First-principles data

WMoSi4 (P4/mmm), uniaxial strain ∥ [110]: -1% / DFT (PBE) / density of states within about 0.2 eV of the Fermi level 0.086 states/eV per atom
HfZrNbN3 (Imm2), biaxial ε∥ = +1.6%, (001) plane / DFT (r2SCAN) / density of states within about 0.2 eV of the Fermi level 0.333 states/eV per atom
AuPdSn2 (P-3m1), at the lattice parameters of AuCuSn2 / AM05 / density of states within about 0.2 eV of the Fermi level 0.468 states/eV per atom / mean Fermi velocity 8.057 10⁵ m/s
antiperovskite La3InN (Pm-3m), 1 GPa / DFT (r2SCAN) / density of states within about 0.2 eV of the Fermi level 0.435 states/eV per atom
platinum monogermanide (P6_3/mmc) / MS2 / density of states within about 0.2 eV of the Fermi level 0.453 states/eV per atom / mean Fermi velocity 7.878 10⁵ m/s
PdIn (Pm-3m), 7.5 GPa / rSCAN / density of states within about 0.2 eV of the Fermi level 0.298 states/eV per atom / mean Fermi velocity 11.93 10⁵ m/s
CuCdInO3 (P3m1), 5 GPa / DFT (PBEsol) / density of states within about 0.2 eV of the Fermi level 0.302 states/eV per atom
SnSi3Ge4 (P3m1), +1% biaxial strain in (11-20), no Poisson relaxation / DFT (PBEsol) / density of states within about 0.2 eV of the Fermi level 0.046 states/eV per atom / energy relative to the unstrained cell 2.307 meV/atom / mean in-plane stress, positive in tension 1.694 GPa
SrCaFeBiO6 (F-43m), on the lattice of SrCaFeNbO6 / DFT (PBEsol) / density of states within about 0.2 eV of the Fermi level 0.530 states/eV per atom / spin polarisation near the Fermi level -85.35 % / largest spin moment on one atom 1.957 μB
Ti5RuAlC3 (R3m), uniaxial strain ∥ [0001]: +2% / DFT (PBE) / density of states within about 0.2 eV of the Fermi level 0.465 states/eV per atom / energy relative to the unstrained cell 4.669 meV/atom / uniaxial stress, positive in tension 5.489 GPa
FeSbS4 (P-6m2) / DFT (PBEsol) / density of states within about 0.2 eV of the Fermi level 0.524 states/eV per atom / spin polarisation near the Fermi level -35.66 % / largest spin moment on one atom 1.692 μB
TiMoRe2 (Fm-3m), biaxial ε∥ = -3%, (110) plane / SCAN / density of states within about 0.2 eV of the Fermi level 0.304 states/eV per atom / mean Fermi velocity 4.536 10⁵ m/s / energy relative to the unstrained cell 52.11 meV/atom / mean in-plane stress, positive in tension -19.31 GPa